the hydrogen interstitial (H_i) in the vicinity of the bixbyite In2O3(001)–amorphous Al2O3 interface (1.3 Å into the bixbyite In2O3 from interface 2, bonded to 1 O at charge +1, bonded to 1 In at charge -1) was studied in HISS (remark: one site in one model; shallow levels aren't counted), where its stable net charge for EF anywhere between Ev and Ec of bixbyite In2O3 equals 1 e.